Simulation summary

| Formula | Symmetry | Case | Functional | Result | measured |
|---|---|---|---|---|---|
| ZnO | - | (10-10) in-plane biaxial strain of -1.2% | HSE06 hybrid DFT | calculated smallest direct gap 2.516 eV; energy relative to the unstrained cell 2.111 meV/atom; mean in-plane stress, positive in tension -2.365 GPa | unstrained ZnO (wurtzite, P63mc): band gap = 3.37 eV (bulk) |
| AlB4N5 | Imm2 | (001) in-plane biaxial strain of +2% | HSEsol | calculated smallest direct gap 4.499 eV | - |
| HgMgNaSb | F-43m | - | HSEsol | calculated smallest direct gap 0.702 eV | - |
| K2RbBr3 | P-3m1 | - | r2SCAN meta-GGA | calculated smallest direct gap 4.982 eV | - |
| GaIn3P3As | Pm | - | HSE06 hybrid DFT | calculated smallest direct gap 1.195 eV | - |
| CuAu-ordered Ga0.5Al0.5N | - | applied [100]–[001] shear of +1.12% | HSEsol | calculated smallest direct gap 4.115 eV | - |
| MgNa2H4 | I4/mmm | - | HSE06 hybrid DFT | calculated smallest direct gap 5.057 eV | - |
| F | P63/m | under an applied pressure of 1 GPa | GW (G0W0@PBEsol) | calculated smallest direct gap 10.66 eV | - |